First-principles data

the Si-terminated fluorite CoSi2(111) / C11b MoSi2(110) junction, listed from the bottom up, matched at 4:3 surface cells, strained by up to 2.2%, close-packed rows parallel / DFT-r2SCAN (remark: an idealized interface; a lower structure may exist) / areal net Bader charge density of the lower CoSi₂ slab: -1.6 e/nm² / net Bader charge per unit area on the top MoSi₂: 1.6 e/nm²
Si-terminated fluorite CoSi2(111) / 7 atomic planes of Ta-terminated rock-salt TaN(111) / Si-terminated fluorite CoSi2(111) junction, films in order from the bottom, supercell of 9/13/9 surface cells, strained ≤ 0.4% to match, close-packed rows of each film at 14° then 14° to those of the film below, no misorientation between the two leads / DFT-r2SCAN (remark: an idealized interface; a lower structure may exist) / areal net Bader charge density of the lower CoSi₂ slab: -5.1 e/nm² / net Bader charge of the TaN normalised by interface area: 10.3 e/nm² / net Bader charge per unit area on the top CoSi₂: -5.2 e/nm²